When cubic BaIn$_2$O$_4$ [Fd$\bar{3}$m, #227] is calculated with DFT (r2SCAN), the bulk over shear modulus is 4.94, the longitudinal sound speed is 4.92 km/s, the transverse sound speed is 1.96 km/s, the mean sound speed is 2.22 km/s, the Debye temperature is 262 K and the minimum lattice thermal conductivity is 0.77 W/(m K). We ran DFT (r2SCAN) on Ca2CdNpO6 [R3] and found that its magnetic moment is 0.0 μB per atom. We ran r2SCAN+U on orthorhombic RbMnHfF$_7$ [Cmcm, #63] and found that its nearest neighbours (Hf–F) is 2.02 Å, its nearest neighbours (Mn–F) is 2.14 Å and its nearest neighbours (Rb–F) is 2.91 Å. We ran DFT (r2SCAN) on hexagonal Cu$_3$P and found that its mean Bader charge (Cu) is 0.25 e and its mean Bader charge (P) is -0.74 e. We ran r2SCAN+U+rVV10 on NiMn5Cl12 [C2/m] and found that its electron density of states mass is 19 m_e, its effective density of conduction states at 300 K is 2.1e+21 per cm³, its distance to the next conduction band of its spin is 0.00 eV, its distance to the conduction bottom of the other spin is 1.10 eV, its hole mass is 2.9 m_e and its hole mass within layers is 2.0 m_e. When monoclinic Ta$_5$Ru [C2/m, #12] is calculated with DFT (r2SCAN), the permittivity at 633 nm (ε1) is -0.72 and the permittivity at 633 nm (ε2) is 28. When orthorhombic UIrGe$_2$ [Immm, #71] is calculated with DFT (r2SCAN), the elastic constant (C44) is 78.4 GPa, the elastic constant (C55) is 44.1 GPa and the elastic constant (C66) is 50.6 GPa. When orthorhombic CaPdSn [Pnma, #62] is calculated with hybrid DFT (HSE06), the calculated band gap is 0.0 eV. We ran DFT (r2SCAN) on cubic IrPtZnGa [F$\bar{4}$3m, #216] and found that its interband ε2 (3 eV) is 7.9 and its interband ε2 (5 eV) is 6.0. We ran r2SCAN+rVV10 on orthorhombic BiMnSn$_2$Se$_5$ [Cmc2$_1$, #36] and found that its magnetic moment is 0.4 μB per atom. We ran r2SCAN+rVV10 on monoclinic AgMnP$_2$S$_6$ [C2, #5] and found that its band centre from the valence band top (filled shells, S 3p) is -3.26 eV. We ran DFT (r2SCAN) on tetragonal LaCoAs$_2$ [P4/nmm, #129] and found that its formation energy is -0.9 eV per atom. When LaMn5P3 [Cmcm] is calculated with DFT (r2SCAN), the mean Bader charge (La) is 1.55 e, the mean Bader charge (Mn) is 0.53 e and the mean Bader charge (P) is -1.40 e. When tetragonal Sr$_{11}$Sb$_{10}$ [I4/mmm, #139] is calculated with r2SCAN+rVV10, the states at Fermi level with spin-orbit coupling is 0.30 per eV per atom. When monoclinic Gd$_5$O$_4$(SeO$_3$)$_2$Br$_3$ [C2/m, #12] is calculated with hybrid DFT (HSE06), the calculated band gap is 5.0 eV. We ran r2SCAN+U on triclinic Ta$_3$V(PO$_4$)$_6$ [P1, #1] and found that its mean Bader basin volume (Ta) is 8.9 Å³, its mean Bader basin volume (V) is 7.8 Å³, its mean Bader basin volume (P) is 2.8 Å³ and its mean Bader basin volume (O) is 16.3 Å³.